## ZrTiO₄ [Cm]
HSE06 results
avg. distance from Ti to its 5 NNs: 1.942 Å
avg. distance from Zr to its 5 NNs: 2.049 Å